Simulation summary

Task: estimate the rMS-RPBEl result for Zr3Te2Se (space group R32).
Answer: formation energy from the elements -1.06 eV/atom

Q: What does HSE06 give for LaTlSe$_2$ (space group R$\bar{3}$m)?
A: The formation energy from the elements is -1.62 eV/atom.

Q: What does PBEsol+D3(BJ) give for Mg$_3$SSe$_2$ (space group Immm)?
A: The formation energy from the elements is -1.46 eV/atom.

Q: What does optB88-vdW give for Sc$_2$InY$_2$N$_5$ (space group C2/m) (remark: doubtful: it includes the strain energy of another functional's geometry)?
A: The formation energy from the elements is -1.81 eV/atom.

Task: estimate the rVV10 result for Ti2CCl2 (space group P-3m1).
Answer: formation energy from the elements -1.51 eV/atom

Q: What does r²SCAN+D3(BJ) give for Mg$_2$AgAlTe$_4$ (space group I$\bar{4}$2m) (remark: doubtful: it includes the strain energy of another functional's geometry)?
A: The formation energy from the elements is -0.71 eV/atom.

Q: What does PET-OMAD-S+D3(BJ) (machine-learned potential) give for Pd$_2$SiGeS$_8$ (space group P$\bar{1}$)?
A: The formation energy from the elements is -0.52 eV/atom.

Task: estimate the LDA result for Cd$_2$GeSiBi$_4$ (space group I$\bar{4}$) (remark: doubtful: it includes the strain energy of another functional's geometry).
Answer: formation energy from the elements 0.24 eV/atom

Q: What does r²SCAN give for HfNi$_2$As$_2$ (space group P$\bar{3}$m1)?
A: The formation energy from the elements is -0.63 eV/atom.

Task: estimate the PBEsol result for RhCu$_5$ (space group Cmmm).
Answer: formation energy from the elements 0.03 eV/atom

Task: estimate the SevenNet-l3i5 (machine-learned potential) result for LiSrIrH$_6$ (space group F$\bar{4}$3m).
Answer: formation energy from the elements -0.52 eV/atom

Task: estimate the WC result for Rh$_3$Sb (space group P6$_3$/mmc) (remark: doubtful: it includes the strain energy of another functional's geometry).
Answer: formation energy from the elements -0.20 eV/atom